First-principles data

compound & case & theory & remark & transition level below conduction band (+1/0) [eV] & transition level above valence band (+1/0) [eV] \\
\hline
N on O's site in amorphous InGaZnO4 & at an O site originally bonded to In at 2.05 Å, In at 2.06 Å, In at 2.12 Å & r2SCAN meta-GGA & a learned potential made the glass; not checked against measurements, and a related check on crystals missed; a single hole may be bound too weakly; one site in one model; includes a lasting rearrangement of the glass & 1.16 & 0.13 \\